At the r2SCAN+rVV10 level, CdAl2SnAs4 in I-4 shows a rigidity modulus of 34 GPa and a Young's modulus of 88 GPa.